DFT results

LiNbO2 (space group R3m), (11-20) surface, 8.7 Å film; HISS+SOC; EA: 2.38 eV
BiAuBaSe₃ (space group No. 11), (010) facet, film 8.5 angstroms in thickness; HSE06 (remark: doubtful: the cells may differ in a second way, such as a distortion that only some of them made, so their differences needn't come from the stated change); EA: 4.21 eV
HgAsP (space group No. 160), (112̄0) facet, film 10.2 angstroms in thickness; mTASK; EA: 4.26 eV
ordered Mg₀.₅Cd₀.₅S (space group No. 8), (010) facet, film 10.2 angstroms in thickness; PBEsol; EA: 3.89 eV
GaRbCs₂F₆ (space group No. 225), (110) facet, film 6.5 angstroms in thickness; PBEsol; EA: 1.56 eV
AsP (space group No. 12), two-dimensional crystal, thickness 1 layer; rVV10; EA: 4.08 eV
ScCuSSe (space group C2/m), (100) surface, 12.4 Å film; r²SCAN; EA: 3.95 eV
Cd₃SSeTe (space group No. 44), (100) facet, film 6.5 angstroms in thickness; WC; EA: 4.17 eV